Simulation summary

At the HSE level, Mg4ZrAg5 (P4/mmm) shows a calculated electronic band gap of 0.00 eV. According to SCAN0, In2ZrCl6 (P-31m) has a calculated electronic band gap of 3.96 eV.